{"compound": "hydroxylated α-cristobalite SiO₂(101) (single silanols, 4.9 OH/nm²)", "system": "surface O atom (bonded to Si, and to Hf of the adsorbate; 0.4 Å below the adsorbate-free surface's top heavy atom) beside the adsorbed product of the step O-Hf(NEtMe)3* + H2O2 → O-Hf(NEtMe)2(OOH)* + HNEtMe (earlier: Hf(NEtMe)4 binds at O-H and loses NEtMe as HNEtMe), adsorbate coverage of 0.61 per nm²", "method": "PBEsol ΔSCF on r²SCAN+rVV10 geometries", "remark": "its lab check passed, but had no case like this; the product may have lower forms", "O 1s core ionization energy (relative to the vacuum level of the surface with no adsorbate, calibrated using one experimental peak) [eV]": 536.33, "ΔBE(O 1s) vs. the substrate peak [eV]": -1.61}